First-principles data

We ran r2SCAN with half a core hole on an O atom (neighbours Ga at 1.82 Å (which has 4 O), In at 2.06 Å (4 O), In at 2.08 Å (6 O)) in amorphous multicomponent oxide with In, Ga and Zn cations in a mole ratio of 4:1:1 (quenched structure 2, no defects, broadening of 1 eV, energy axis shifted so the ZnO peak matches experiment) (remark: not checked against measurements; a learned potential made the glass) and found that its O K-edge absorption cross section at the 1st of 3 peaks is 1.24 Mb, its σ_abs at O K-edge peak 2 of 3 is 1.13 Mb and its peak absorption cross section σ_peak at the oxygen K edge (3rd peak out of 3) is 0.51 Mb.
When a C atom (in C5H5N; bonded to H and 2 C; one of 3 alike) of reacted pyridine (inserted into a surface Si-Si bond) on F-covered Si(100)-p(2×1) with all dimers doubly occupied (one F per dimer Si) (adsorbed at a surface density of 0.85 × 10¹⁴ per cm²) is calculated with r2SCAN ΔSCF on r2SCAN+rVV10 geometries (remark: not checked against measurements; other products may be lower), the core-level C 1s binding-energy shift (relative to C bonded to H and 2 C in gaseous pyridine, 1.39 and 1.39 Å from its heavy neighbours) is -0.88 eV, the initial-state part of the C 1s shift (relative to C bonded to H and 2 C in gaseous pyridine, 1.39 and 1.39 Å from its heavy neighbours) is 0.83 eV and the final-state (screening) part of the C 1s shift (relative to C bonded to H and 2 C in gaseous pyridine, 1.39 and 1.39 Å from its heavy neighbours) is -1.71 eV.
We ran rev-vdW-DF2 on single Y atom on freestanding 1H-NbS2 monolayer with an S divacancy formed by removing the top and bottom S atoms of one column (remark: the same calculation in r2SCAN+rVV10 missed its lab check) and found that its penetration transition-state energy vs. free atom is -4.51 eV, its E_TS for penetration vs. bulk Y is -0.27 eV and its energy relative to an adatom on the pristine sheet at the transition state for passing through is 2.69 eV.
We ran ωB97M-V//ωB97X-D3(BJ) on the gas-phase dissociation GaMe(Me-amd)⁻ → Ga(Me-amd)⁻ (rearranged) + CH3 (Me-amd: N,N'-dimethylacetamidinato) (remark: not checked against measurements) and found that its fragmentation energy at 0 K is 2.35 eV.
When a zinc antisite on the gallium site in IGZO (InGaZnO4) (P2/m) (ordered cations, ground-state configuration in each charge state) is calculated with DD-r2SCAN (remark: not checked against measurements), the relaxation volume of the defect with charge 0 is 3.9 Å3.
We ran ωB97X-D3(BJ) on the gas-phase abstraction Ni(dmap)2 + OH → Ni(CH3N(CH3)CH2CH(CH2)O)(dmap) + H2O (dmap: 1-dimethylamino-2-propoxide) and found that its change in entropy from reactants to products at 298 K and 1 bar is 23.8 J/(mol K) and its vibrational zero-point term in Δ_rH is -6.3 kJ/mol.
When an unsupported Ø 0.91 nm nanowire with [100] axial orientation, made of nickel monoaluminide (NiAl) (Pm-3m) (longitudinal transport at 300 K, one 16-atom Al8Ni8 unit per period) is calculated with DFT (r2SCAN) (remark: not checked against measurements; magnetic here, unlike the bulk, perhaps spuriously; functionals differ widely on its moments), the Sharvin conductance at a Fermi-level offset of -0.2 eV is 9.29 G₀, the Sharvin conductance at a Fermi-level offset of -0.1 eV is 10.2 G₀, the Sharvin conductance at a Fermi-level offset of +0.1 eV is 7.61 G₀ and the Sharvin conductance at a Fermi-level offset of +0.2 eV is 7.77 G₀.
We ran DFT-PBEsol on Cu_6 cluster on the clean m-ZrO2(-111) surface (unreacted with the surface) (remark: the same calculation in r2SCAN+rVV10 missed its lab check) and found that its energy of the heaped or upright form less the flat-lying form is 0.48 eV.